Computed values

Task: estimate the r2SCAN result for C2 N4 O1 Y2 (C2/c, no. 15).
Answer: mean Bader basin volume (Y) 12.6 Å³, mean Bader basin volume (C) 5.3 Å³, mean Bader basin volume (O) 12.8 Å³ and mean Bader basin volume (N) 14.5 Å³

Q: What does r2SCAN give for CaIrGa4 (Cmcm)?
A: The mean Bader basin volume (Ca) is 13.3 Å³, the mean Bader basin volume (Ir) is 23.6 Å³ and the mean Bader basin volume (Ga) is 18.2 Å³.

Q: What does r2SCAN give for Mn2 N1 Pd1 (R-3m, no. 166)?
A: The mean Bader basin volume (Mn) is 9.9 Å³, the mean Bader basin volume (Pd) is 18.6 Å³ and the mean Bader basin volume (N) is 10.4 Å³.

Q: What does r2SCAN+rVV10 give for Bi1 Sc1 Sr1 (I4/mmm, no. 139)?
A: The mean Bader basin volume (Sr) is 22.1 Å³, the mean Bader basin volume (Sc) is 20.5 Å³ and the mean Bader basin volume (Bi) is 51.7 Å³.

Task: estimate the r2SCAN+U result for Ca1 Mn3 O5 (P21/m, no. 11).
Answer: mean Bader basin volume (Ca) 11.1 Å³, mean Bader basin volume (Mn) 8.6 Å³ and mean Bader basin volume (O) 12.4 Å³

Q: What does r2SCAN+rVV10 give for Rh1 S4 Sb1 (C2/m, no. 12)?
A: The mean Bader basin volume (Rh) is 13.8 Å³, the mean Bader basin volume (Sb) is 15.2 Å³ and the mean Bader basin volume (S) is 23.9 Å³.

Task: estimate the r2SCAN+rVV10 result for CuC2O2N2H10Cl2 (P-1).
Answer: mean Bader basin volume (N) 10.4 Å³, mean Bader basin volume (H) 4.6 Å³, mean Bader basin volume (Cu) 10.7 Å³, mean Bader basin volume (C) 8.7 Å³, mean Bader basin volume (O) 12.0 Å³ and mean Bader basin volume (Cl) 28.0 Å³

Q: What does r2SCAN give for Ba1 In2 Sr3 (Pmc21, no. 26)?
A: The mean Bader basin volume (Ba) is 35.5 Å³, the mean Bader basin volume (Sr) is 26.0 Å³ and the mean Bader basin volume (In) is 66.5 Å³.

Task: estimate the r2SCAN result for Ga1 Ge1 Y2 (Amm2, no. 38).
Answer: mean Bader basin volume (Y) 17.6 Å³, mean Bader basin volume (Ga) 27.6 Å³ and mean Bader basin volume (Ge) 30.0 Å³

Task: estimate the r2SCAN result for Nb1 Ru1 Ti1 (Cmcm, no. 63).
Answer: mean Bader basin volume (Ti) 9.9 Å³, mean Bader basin volume (Nb) 16.2 Å³ and mean Bader basin volume (Ru) 20.9 Å³

Task: estimate the r2SCAN result for sodium tetrathiotantalate (Fdd2, no. 43).
Answer: mean Bader basin volume (Na) 9.9 Å³, mean Bader basin volume (Ta) 14.5 Å³ and mean Bader basin volume (S) 36.7 Å³

Task: estimate the r2SCAN result for Cr1 Ir1 O6 Sr1 (P312, no. 149).
Answer: mean Bader basin volume (Sr) 17.6 Å³, mean Bader basin volume (Cr) 6.7 Å³, mean Bader basin volume (Ir) 11.0 Å³ and mean Bader basin volume (O) 14.2 Å³

Q: What does r2SCAN give for Mn1 Rh6 Ru1 (P4/mmm, no. 123)?
A: The mean Bader basin volume (Mn) is 9.9 Å³, the mean Bader basin volume (Ru) is 13.4 Å³ and the mean Bader basin volume (Rh) is 14.4 Å³.

Task: estimate the r2SCAN+rVV10 result for C6H18N4O6 (P21/c, no. 14).
Answer: mean Bader basin volume (C) 8.0 Å³, mean Bader basin volume (H) 5.0 Å³, mean Bader basin volume (O) 16.1 Å³ and mean Bader basin volume (N) 9.0 Å³

Q: What does r2SCAN+rVV10 give for C18H17ClO2S (P-1, no. 2)?
A: The mean Bader basin volume (C) is 9.9 Å³, the mean Bader basin volume (H) is 6.6 Å³, the mean Bader basin volume (O) is 15.7 Å³, the mean Bader basin volume (S) is 15.5 Å³ and the mean Bader basin volume (Cl) is 32.1 Å³.

Task: estimate the r2SCAN+U result for Na2CoSi4O10 (P-1).
Answer: mean Bader basin volume (Na) 9.0 Å³, mean Bader basin volume (Co) 11.4 Å³, mean Bader basin volume (Si) 2.8 Å³ and mean Bader basin volume (O) 17.2 Å³

Task: estimate the r2SCAN result for Cu2 Hf1 Zn1 (P63/mmc, no. 194).
Answer: mean Bader basin volume (Hf) 14.3 Å³, mean Bader basin volume (Cu) 15.1 Å³ and mean Bader basin volume (Zn) 14.6 Å³

Q: What does r2SCAN give for Co1 Pd7 (I4/mmm, no. 139)?
A: The mean Bader basin volume (Co) is 10.9 Å³ and the mean Bader basin volume (Pd) is 15.1 Å³.

Q: What does r2SCAN give for Bi1 Hf1 Ti3 (C2/m, no. 12)?
A: The mean Bader basin volume (Hf) is 21.8 Å³, the mean Bader basin volume (Ti) is 16.0 Å³ and the mean Bader basin volume (Bi) is 31.4 Å³.

Q: What does r2SCAN give for Pt9 Sb2 Zr1 (P4/mmm, no. 123)?
A: The mean Bader basin volume (Zr) is 11.0 Å³, the mean Bader basin volume (Pt) is 17.5 Å³ and the mean Bader basin volume (Sb) is 16.5 Å³.

Q: What does r2SCAN give for Co1 Nb1 S2 (P21/c, no. 14)?
A: The mean Bader basin volume (Co) is 11.2 Å³, the mean Bader basin volume (Nb) is 13.0 Å³ and the mean Bader basin volume (S) is 18.9 Å³.

Task: estimate the r2SCAN+rVV10 result for C5H8Cl3MnNO (P21/c, no. 14).
Answer: mean Bader basin volume (N) 13.5 Å³, mean Bader basin volume (H) 4.6 Å³, mean Bader basin volume (Mn) 10.9 Å³, mean Bader basin volume (C) 11.0 Å³, mean Bader basin volume (O) 17.6 Å³ and mean Bader basin volume (Cl) 30.5 Å³

Task: estimate the r2SCAN result for C1 N3 O2 Zr6 (C2/m, no. 12).
Answer: mean Bader basin volume (Zr) 12.0 Å³, mean Bader basin volume (C) 14.2 Å³, mean Bader basin volume (O) 12.0 Å³ and mean Bader basin volume (N) 12.4 Å³

Q: What does r2SCAN give for Cu4 Hf2 Si4 Ti1 (Immm, no. 71)?
A: The mean Bader basin volume (Hf) is 13.4 Å³, the mean Bader basin volume (Ti) is 11.3 Å³, the mean Bader basin volume (Cu) is 12.9 Å³ and the mean Bader basin volume (Si) is 16.7 Å³.

Task: estimate the r2SCAN result for Ba2 H1 O6 Ru1 (Cm, no. 8).
Answer: mean Bader basin volume (Ba) 22.9 Å³, mean Bader basin volume (Ru) 8.9 Å³, mean Bader basin volume (O) 14.3 Å³ and mean Bader basin volume (H) 2.5 Å³

Q: What does r2SCAN+rVV10 give for Bi2 Na2 Pa1 Se6 (C2/m, no. 12)?
A: The mean Bader basin volume (Na) is 9.7 Å³, the mean Bader basin volume (Bi) is 23.4 Å³, the mean Bader basin volume (Pa) is 21.5 Å³ and the mean Bader basin volume (Se) is 37.4 Å³.

Q: What does r2SCAN give for Hf2Zr3Ni2 (C2/m)?
A: The mean Bader basin volume (Hf) is 19.7 Å³, the mean Bader basin volume (Zr) is 18.2 Å³ and the mean Bader basin volume (Ni) is 20.6 Å³.

Q: What does r2SCAN give for Ti6Sn5 (Immm)?
A: The mean Bader basin volume (Ti) is 13.2 Å³ and the mean Bader basin volume (Sn) is 27.2 Å³.

Task: estimate the r2SCAN result for Fe7 Ge6 Sc4 (Im-3m, no. 229).
Answer: mean Bader basin volume (Sc) 10.5 Å³, mean Bader basin volume (Fe) 13.9 Å³ and mean Bader basin volume (Ge) 18.7 Å³

Task: estimate the r2SCAN result for La3NiPt8 (Cm).
Answer: mean Bader basin volume (La) 19.4 Å³, mean Bader basin volume (Ni) 15.4 Å³ and mean Bader basin volume (Pt) 19.7 Å³

Task: estimate the r2SCAN+U result for AgCoF4 (P-1).
Answer: mean Bader basin volume (Ag) 18.6 Å³, mean Bader basin volume (Co) 7.7 Å³ and mean Bader basin volume (F) 13.5 Å³

Task: estimate the r2SCAN result for La3 Ni1 Pt2 Rh6 (R-3m, no. 166).
Answer: mean Bader basin volume (La) 19.6 Å³, mean Bader basin volume (Ni) 14.0 Å³, mean Bader basin volume (Rh) 17.6 Å³ and mean Bader basin volume (Pt) 18.6 Å³